Calculated properties

Task: estimate the OFR2 result for Al2PtRu3Ti2 (No. 123).
Answer: DOS within ~0.2 eV of EF 0.255 states/eV per atom

Task: estimate the r2SCANh result for Sn2HfS5Se (No. 8) (-4.5% uniaxial strain along [001], other dimensions held).
Answer: theoretical electronic band gap 1.52 eV

Task: estimate the vdW-DF-cx result for InAgSr (No. 12).
Answer: formation energy from the elements -0.43 eV atom⁻¹

Q: What does PET-OMat-S (machine-learned potential) give for Sn2AgAlSr (No. 119)?
A: The formation energy from the elements is -0.30 eV atom⁻¹.

Q: What does mBEEF give for BeBa3N2Se (No. 123)?
A: The cell volume per atom is 25.9 Å3/atom.

Q: What does HSEsol give for AlZnSc2 (No. 123) (+1% biaxial strain in the (110) plane)?
A: The theoretical electronic band gap is 0.00 eV.

Task: estimate the r²SCAN result for Al3Ga2Sb5 (No. 119).
Answer: theoretical minimum direct energy gap 0.979 eV

Task: estimate the r2SCAN+rVV10 result for Hf2SnPtSe8 (P3m1).
Answer: electron band mass 0.46 m_0

Task: estimate the PET-OMat-S (machine-learned potential) result for AlY2C (No. 166).
Answer: minimum optical phonon frequency ω_min at the Γ point (imaginary modes negative) 129.0 cm⁻¹

Task: estimate the WC result for Al4Ru (No. 187) (on the lattice of AgAl4).
Answer: DOS within ~0.2 eV of EF 0.530 states/eV per atom

Task: estimate the r²SCAN result for AlCu4Mg3 (No. 123) (on the lattice of Mg3Rh4Al).
Answer: DOS within ~0.2 eV of EF 0.248 states/eV per atom

Task: estimate the BEEF-vdW result for SrAg2SiSTe3 (Cm).
Answer: formation energy from the elements -0.58 eV atom⁻¹

Task: estimate the PET-OMAD-S (machine-learned potential) result for ZrTaC (No. 156) (on the lattice of HfZrC).
Answer: minimum optical phonon frequency ω_min at the Γ point (imaginary modes negative) 162.0 cm⁻¹

Task: estimate the r2SCAN+rVV10 result for L21 AlRu2Nb.
Answer: DOS within ~0.2 eV of EF 0.046 states/eV per atom

Q: What does PBEsol give for TiSiC2 (P63mc) (remark: without LO-TO splitting)?
A: The highest phonon wavenumber at q = 0 (without LO–TO splitting) is 793 cm⁻¹.

Task: estimate the PBEsol result for TiNa2O3 (No. 15).
Answer: ε(0) 10.1

Task: estimate the HSE06 result for Au4Sc (I4/m).
Answer: theoretical electronic band gap 0.00 eV

Task: estimate the AM05 result for GaMg2LiS4 (No. 121).
Answer: mh* (harmonic average over directions) 0.721 m_0

Task: estimate the HSEsol result for In2NP (No. 156) (-0.75% biaxial strain in the (0001) plane).
Answer: strain energy Es 1.114 meV/atom and average in-plane normal stress (+ tensile, − compressive) -1.236 GPa

Q: What does PET-MAD-S 1.6 (machine-learned potential) give for HfZn2O4 (No. 74)?
A: The cell volume per atom is 11.7 Å3/atom.

Q: What does PBEsol+D3(BJ) give for CdMgO2 (No. 166) (+1.6% biaxial strain in the (0001) plane)?
A: The strain energy Es is 4.492 meV/atom and the average in-plane normal stress (+ tensile, − compressive) is 4.275 GPa.

Q: What does TPSS give for Hf2SiN4 (No. 164)?
A: The cell volume per atom is 13.4 Å3/atom.

Task: estimate the r2SCAN+SOC result for CuRuTi (No. 107).
Answer: formation energy from the elements -0.29 eV atom⁻¹

Task: estimate the HSE06 result for Ti2GeN (P63/mmc).
Answer: cell volume per atom 12.5 Å3/atom